First-principles data

KBiTe₂ in R3̄m, #166, P(Te) defect, under -0.8% of biaxial strain in the (0001) plane, 1 in 14
functional: DFT-HSE06
calculated largest gap near EF: 1.300 eV
calculated energy separation between the highest filled and lowest empty states: 0.185 eV
largest atomic spin magnetic moment: 0.134 Bohr magnetons